Calculated properties

We ran HSE06 on r²SCAN geometries on an In atom (bonded to 6 O at 2.09 to 2.34 Å) in amorphous-phase InGaZnO4 (quenched structure 6, no defects) (remark: such values missed their lab check, which had only other elements; a learned potential made the glass) and found that its C_Q (e²qQ/h) of ¹¹⁵In is -190 MHz.